{"formula": "Ir(111) with adsorbed C2", "xc": "rev-vdW-DF2", "shortest bond from adsorbate C to surface Ir [Å]": 2.02, "C-C bond length within the adsorbate [Å]": 1.40}